Computed values

Formula	Space group	Theory	Calculated energy gap [eV]
lanthanum bismuth scandium oxide LaBiSc₂O₆	P4/mmm	LDA (VWN)	1.83